Calculated properties

At the r2SCAN meta-GGA level, beta-MoSi2 (space group P6222) shows an onset of strong absorption (10 per μm) of 1.333 eV, a reflectance at 589 nm of 54.89 %, a refractive index at 589 nm of 5.398, a refractive index at 193 nm of 2.533 and an extinction coefficient at 193 nm of 3.644. Measurements on MoSi2 (I4/mmm) find a refractive index of 4.732 (along c).
According to MS-B86bl, La3Ir8In (space group R3m) has a density of states within about 0.4 eV of the Fermi level of 0.963 states/eV per atom.